Computed values

WGe2 (space group P6222) was studied in HSE, where its calculated E$_{g}$ equals 0.00 eV.

rhombohedral Co$_{2}$NiSc$_{4}$Zn (space group R$\bar{3}$m) was studied in MACE-MPA-0 (machine-learned potential), where its stiffness matrix element C44 equals 52.07 GPa, its polycrystalline Poisson's ratio ν (Hill average) equals 0.306, its aggregate compressional wave velocity V$_{P}$ equals 5.549 km/s, its transverse wave speed c$_{T}$ in a polycrystalline solid equals 2.936 km/s and its Θ$_{D}$ (elastic) equals 386.5 K.

orthorhombic Mg$_{5}$Zn (space group Amm2) (+1% equibiaxial strain in (100)) was studied in LDA, where its average DOS within approximately ±0.2 eV of the Fermi level equals 0.357 states/eV per atom.

Within GGA-PBEsol, rhombohedral Fe$_{3}$Mn$_{2}$Pt$_{3}$ (space group R3m) (at 12 GPa) (remark: doubtful: the cells may be in different spin or electronic states, so their differences needn't come from the stated change) is found to have an average DOS within approximately ±0.4 eV of the Fermi level of 1.124 states/eV per atom and a maximum atom-resolved spin moment of 2.678 μB.